With r2SCAN+rVV10, we obtain for one NH3 molecule in densified glassy SiO₂ (energetically preferred site in one glass model, centered 2.89 Å from the nearest atom of the unperturbed network, closest approach H–O at 2.24 Å, guest at rest) (remark: the glass is a bond-switching model) a Bader charge of the molecule of 0.01 e, a longest bond length in the molecule of 1.021 Å, a largest displacement of an atom of the glass of 0.15 Å and a strain energy of the glass of 0.06 eV.